- ScTi3In3 [P63/m], (0001) surface, 7.0 Å film: PBEsol density of states within about 0.2 eV of the Fermi level 1.592 states/eV per atom
- Sc5Co4Cu [P4/mmm], (110) surface, 8.7 Å film: optB88-vdW density of states within about 0.2 eV of the Fermi level 0.911 states/eV per atom
- tetragonal ScPd₄As₂(001) [#136], 8.0-Å-thick slab: LDA density of states within about 0.2 eV of the Fermi level 0.756 states/eV per atom
- 4H-Ag [P63/mmc], (10-11) surface, 11.4 Å film: MS-PBEl density of states within about 0.2 eV of the Fermi level 0.297 states/eV per atom
- tetragonal TiNb₇(100) [#139], 4.6-Å-thick slab: AM05 (remark: doubtful) density of states within about 0.2 eV of the Fermi level 1.390 states/eV per atom
- orthorhombic AuCu₂Zn [#25]: HSE12s density of states within about 0.2 eV of the Fermi level 0.235 states/eV per atom, mean Fermi velocity 11.97 10⁵ m/s
- tetragonal Ni₃Ge(100) [#139], 5.4-Å-thick slab: LDA density of states within about 0.2 eV of the Fermi level 1.176 states/eV per atom
- trigonal Ti₅Ni₇(10-10) [#164], 8.2-Å-thick slab: r2SCAN density of states within about 0.2 eV of the Fermi level 1.171 states/eV per atom
- rhombohedral BaPdZn₂ [#160]: r2SCAN+SOC density of states within about 0.2 eV of the Fermi level 0.555 states/eV per atom, mean Fermi velocity 5.404 10⁵ m/s
- TiW2 [I4/mmm], (101) surface, 11.9 Å film: r2SCAN density of states within about 0.2 eV of the Fermi level 0.796 states/eV per atom
- LaCrAs2, (11-20) film, about 8 Å thick (on the ordered crystal's own axes), with Y for the outermost La: r2SCAN density of states within about 0.2 eV of the Fermi level 0.376 states/eV per atom, spin polarisation near the Fermi level 11.43 %, largest spin moment on one atom 3.935 μB
- orthorhombic Zr₃S [#63]: mBEEF density of states within about 0.2 eV of the Fermi level 0.549 states/eV per atom